Simulation summary

The reaction Mo(NtBu)2(NMe2)2 → Mo(NtBu)2(NMe2)* + NMe2* (Mo(NtBu)2(NMe2)2 = bis(tert-butylimido)bis(dimethylamido)molybdenum) at a full inhibitor layer of ethanol (bound by EtOH → C2H5O* + ½ H2; 6.7 per nm²), less one molecule per cell, on bare (110) face of tungsten (1.48 nm² supercell, gas pressure 10 Pa) was studied in transition-state theory on rev-vdW-DF2//r2SCAN+rVV10 (remark: not checked against measurements; a product has no bond to the surface, and might desorb; its electronic state is in doubt; the product can fall back, so it assumes a further step that takes 1 s; the reference layer relaxed to a lower form; with estimated vibrations), where its log10 of the net turnover frequency in s⁻¹ at 150 °C, neglecting competing reactions equals -34.6, its log10 of the net turnover frequency in s⁻¹ at 250 °C, neglecting competing reactions equals -29.3 and its log10 of the net turnover frequency in s⁻¹ at 350 °C, neglecting competing reactions equals -26.6.
the formation of TiF<sub>3</sub> and HF from TiF<sub>4</sub> and a free H atom via gas-phase abstraction was studied in ωB97M-V//ωB97X-D3(BJ), where its Eckart κ(T) for the highest transition state at T = 100 °C equals 1.8, its Eckart κ(T) for the highest transition state at T = 200 °C equals 1.4, its Eckart κ(T) for the highest transition state at T = 300 °C equals 1.3 and its Eckart κ(T) for the highest transition state at T = 400 °C equals 1.2.
The reaction Ru(tmm)(CO)3 → Ru(tmm)(CO)2* + CO (Ru(tmm)(CO)3 = tricarbonyl(trimethylenemethane)ruthenium) at a full inhibitor layer of butylphosphonic acid (bound by BuPO3H2 + OH* → PC4H10O3* + H2O; 5.4 per nm²), less one molecule per cell, on amorphous Al<sub>2</sub>O<sub>3</sub> with 7.2 OH per 100 Å² of surface (cell footprint 1.11 nm²) was studied in rev-vdW-DF2//r2SCAN+rVV10 (remark: not checked against measurements; a structure isn't fully relaxed; from a constrained structure, not a true saddle; one patch of a glass that a learned potential made; other bonds change too; the reference layer relaxed to a lower form; the slab has a lower form), where its apparent activation energy relative to the separated reactants equals 5.99 eV, its ΔE‡ (from the adsorbed state) equals 6.52 eV and its change in transition-state energy due to the inhibitor (inhibited − uninhibited, most favorable site on each) equals 5.11 eV.
the gas-phase reaction SbH2(OiPr) → SbH + iPrOH was studied in ωB97M(2)//PBE0-D3(BJ) (remark: not checked against measurements; the products need a change of spin), where its ΔH‡ (298 K), one step equals 190.2 kJ/mol.